Computed values

formula  system  theory  remark  lower limit of log10 of the uptake rate on TiN(100) over that on SiO2 at 150 °C  lower limit of log10 of the uptake rate on TiN(100) over that on SiO2 at 250 °C  lower limit of log10 of the uptake rate on TiN(100) over that on SiO2 at 350 °C  log10 of the TiN(100)/SiO2 uptake rate ratio, upper limit, at 150 °C  log10 of the TiN(100)/SiO2 uptake rate ratio, upper limit, at 250 °C  log10 of the TiN(100)/SiO2 uptake rate ratio, upper limit, at 350 °C
adsorbate-free TiN(100) paired with non-crystalline SiO2 bearing 4.1 OH per square nanometre  initial uptake of (2,4-dimethylpentadienyl)(ethylcyclopentadienyl)ruthenium after the inhibitor butanethiol (100 Pa; a layer with a one-molecule gap in each cell wherever it stays), under 10 Pa of precursor  transition-state theory on rev-vdW-DF2//r2SCAN+rVV10 (no better than guessing on published processes)  this method missed its lab check on sticking probabilities; first steps on ideal surfaces, not a film's selectivity; one patch of a glass that a learned potential made; the limits are for a further step that takes 1 s or no time; the slab has a lower form; this approach missed its lab check on selectivity; uptake on SiO2 is rough; uptake on TiN(100) may be too low  -78.5  -56.6  -48.5  -62.7  -51.4  -44.2